HSE12s gives the (11-20) surface of TiAgIn [P63/mmc] (4.6 Å film) (remark: doubtful: it includes the strain energy of another functional's geometry) a specific surface energy of 1.00 J m-2.
WC predicts that the (101) surface plane of Zr₄PtSi [P4/mcc] (6.2 Å slab) (remark: doubtful: it includes the strain energy of another functional's geometry) has a specific surface energy of 2.08 J m-2.
r2SCAN gives the (001) surface plane of indium(I) selenide [Cmcm] (6.0 Å slab) a specific surface energy of 0.28 J m-2.
r2SCAN+D3(BJ) gives the (010) surface plane of Sr₂LuNbO₆ [P2₁/c] (5.8 Å slab) a specific surface energy of 1.36 J m-2.
HSE06 predicts that the (100) surface plane of Hf₂Au₂In [P4₂/mnm] (11.2 Å slab) (remark: doubtful: it includes the strain energy of another functional's geometry) has a specific surface energy of 1.85 J m-2.
MACE-MPA-0 (machine-learned potential) gives the (100) surface of BaInGa2Ge [C2] (4.8 Å film) a specific surface energy of 0.44 J m-2.
PET-OMat-S (machine-learned potential) gives the (100) surface plane of AlBN₂ [P-4m2] (12.6 Å slab) a specific surface energy of 1.75 J m-2.
HSE06 gives the (001) surface plane of scheelite rubidium perrhenate (9.7 Å slab) a specific surface energy of 0.13 J m-2.
LDA gives the (001) surface plane of NaCl-type strontium sulfide (9.0 Å slab) (remark: doubtful: it includes the strain energy of another functional's geometry) a specific surface energy of 0.53 J m-2.
r2SCAN gives the (11-20) surface plane of Ag₃Cu₂Al₂ [R3m] (7.0 Å slab) a specific surface energy of 1.07 J m-2.
mBEEF gives the (10-10) surface plane of La₆In₂Al [P-62m] (7.3 Å slab) (remark: doubtful: it includes the strain energy of another functional's geometry) a specific surface energy of 0.80 J m-2.
LDA predicts that the (010) surface plane of Au₇Ag₅ [C2/m] (13.0 Å slab) (remark: doubtful: it includes the strain energy of another functional's geometry) has a specific surface energy of 1.71 J m-2.